| crystal | system | method | remark | initial-state gallium 1s core-electron binding energy minus its mean value in the film without defects [eV] | initial-state chemical shift of the Ga 1s XPS binding energy from the same atom's defect-free value [eV] |
|---|---|---|---|---|---|
| amorphous InGaZnO_x (In/Ga/Zn molar ratio 2/1/2) | Ga atom (bonded to 4 O; 3.55 Å from the defect) (the higher in shift of 2 such) at an O vacancy with one H 2.2 Å away (charge -1; as H on metal; the missing O was bonded to 2 In and 1 Zn; the metals nearest to the vacant site are Zn at 1.7 Å, In at 2.0 Å, In at 2.4 Å, Zn at 2.9 Å and Ga at 3.5 Å) | r2SCAN | not checked against measurements; a learned potential made the glass; metals trap two of the electrons, and in HSE06 such forms are almost never as stable as charge +1; without the cell's charged background, about 0.2 eV higher per unit of positive charge; with the core hole its sign may differ | 0.47 | 0.30 |
| amorphous In-Ga-O with In:Ga = 1:5 | Ga atom (bonded to 5 O; 3.51 Å from the defect) at an O vacancy (charge 0; the missing O was bonded to 4 Ga; nearest metals Ga at 1.5 Å, Ga at 2.0 Å, Ga at 2.3 Å, Ga at 2.4 Å and Ga at 3.3 Å) | r2SCAN | not checked against measurements; a learned potential made the glass; with the core hole its sign may differ | -0.39 | -0.15 |